formula & space group & system & method & remark & result \\
\hline
amorphous InGaZnO_x (In/Ga/Zn molar ratio 2/3/1) & - & O atom (bonded to 2 In and 1 Ga; 2.71 Å from the defect) at an O vacancy holding two H (charge 0; as two H on metals; the missing O was bonded to 1 In and 2 Ga; nearest metals In at 1.9 Å, Ga at 2.0 Å, Ga at 2.5 Å, Ga at 3.2 Å and Ga at 3.6 Å) & LAK on r2SCAN geometries & such values missed their lab check; a learned potential made the glass; includes a lasting rearrangement of the glass & C_Q (e²qQ/h) of ¹⁷O 4.00 MHz \\
the reaction (Cp)* → cyclo[CCHCHCHCH]* + H* on Si/Ti-terminated Ti5Si3(0001) & - & - & optB88-vdW//rev-vdW-DF2 & not checked against measurements; the program warned about an electronic state & reaction energy at infinite separation of the adsorbed species -0.83 eV \\
wurtzite zinc oxide & - & sodium-nitrogen pair ($\mathrm{Na_{Zn}}$–$\mathrm{N_{O}}$), charge -1, spin 1/2, about C3v symmetry, nucleus: Na with 3 O at 2.16 to 2.17 Å and 1 N at 2.30 Å, part of the defect, 2.3 Å from the atom with the most spin & DD-PBE0 on HSE06 geometries & - & ²³Na NQCC 4.49 MHz; spin density integrated over the atom's Voronoi cell 0.037 electrons \\
HZO & P$\bar{1}$ & cerium incorporated on the zirconium sublattice ($\mathrm{Ce_{Zr}}$), alloy with an ordered atomic arrangement & DD-RSH-CAM & not checked against measurements & zero-phonon transition energy for hole capture by the q = -1 defect 4.40 eV; relaxation energy for hole capture in charge state -1 1.17 eV; average phonon energy ⟨ħω⟩ for hole trapping at a defect of charge -1 78 meV; lower bound on the Huang–Rhys factor S for hole capture in charge state -1 15.1; classical activation energy for non-radiative capture of a hole by the defect with charge -1 2.22 eV; PL peak position for radiative hole capture by the -1 charge state 3.23 eV \\
reaction Al(Me-amd)Cl* → AlCl* + Me-amd* on Al/Cu-terminated θ-CuAl2(101) & - & Me-amd: N,N'-dimethylacetamidinate & harmonic transition-state theory on rev-vdW-DF2 & this method missed its lab check on barriers; the surface itself rearranges; DFT didn't follow the whole path & log₁₀ of the forward rate constant k$_{f}$ (s⁻¹) at 200 °C 6.5; log₁₀ of the forward rate constant k$_{f}$ (s⁻¹) at 300 °C 7.3; log₁₀ of the forward rate constant k$_{f}$ (s⁻¹) at 400 °C 7.9; 300 °C reverse rate constant per site at unit coverages, log10(k/s⁻¹) 10.4 \\
rutile germanium dioxide & P4$_{2}$/mnm & vacancy-aluminum pair ($\mathrm{V_{O}}$–$\mathrm{Al_{Ge}}$), lowest-energy configuration for each charge state & r2SCAN & not checked against measurements & relaxation volume of the defect with charge -1, electron chemical potential at the VBM 2.0 Å³; V$_{rel}$ (q = -1, E$_{F}$ = CBM) -6.3 Å³; change in formation energy per unit tensile biaxial strain in the (001) plane for charge state -1 with the Fermi level at the valence band maximum -131 meV/%; ∂E$_{form}$/∂ε for [100] uniaxial loading with free lateral relaxation, tensile strain positive, charge -1, Fermi energy at the VBM -35 meV/% \\
Rh(acac)(CO)$_{2}$ adsorbed on the (211) surface of Rh precovered by B at 11.2 per nm² & - & 1.78 nm² cell, acac: acetylacetonate & rev-vdW-DF2 & this method missed its lab check on clean surfaces; the surface itself rearranges & adsorption energy ΔE$_{ads}$ (exothermic negative) -3.36 eV \\
vacuum-separated ZrO$_{2}$ (100) slab containing 8 cation planes and constructed from the tetragonal structure (space group P42/nmc) & - & uncapped and unpassivated, modeled in a 2×1 cell, hkl referred to a 3.6 × 3.6 × 5.2 Å unit cell & LDA on r2SCAN+rVV10 geometries & not checked against measurements; it may have no barrier to the lower form; only metastable & E$_{surf}$ (mean of both faces) 1.87 J/m²; energy with respect to the bulk monoclinic (P21/c) phase 601.5 meV per cation; abs. face-to-face vacuum-level offset 1.27 eV \\